Computed values

WC predicts that an ultrathin sheet of In₂TeS (remark: doubtful: it includes the strain energy of another functional's geometry) has an energy of mixing from InTe and InS as such sheets of 18.05 meV/atom.